{"compound": "PdIr₄Nb₅", "space_group": "P4/mmm, No. 123", "system": "(110) surface, 4.0 Å thick", "method": "DFT-LDA", "D(E) averaged from about 0.2 eV below to about 0.2 eV above EF [states/eV per atom]": 1.107}
{"compound": "Ta₂TiZrN₄", "space_group": "Pmm2, No. 25", "system": "Hf_Zr center, biaxially strained by -1% in the ordered crystal's own (001) plane, 1 out of 4", "method": "DFT (PBEsol)", "unit cell dimension a [Å]": 2.962, "cell length b [Å]": 5.356, "c [Å]": 5.227, "average nearest-neighbor distance at the 6-coordinate dopant site [Å]": 2.207, "ΔV_atom/V_atom [%]": -0.164}
{"compound": "Al₃MnZr₃Si₂", "space_group": "P-62m, No. 189", "system": "(10-10) surface, 17.0 Å thick", "method": "DFT (PBEsol)", "surface energy [J m-2]": 1.81}
{"compound": "MgTiF6", "space_group": "P-31c", "system": "Bi substituting for Ti, 1 in 6", "method": "LAK", "total magnetic moment per cell [Bohr magnetons]": 1, "largest on-site spin moment [Bohr magnetons]": 0.193}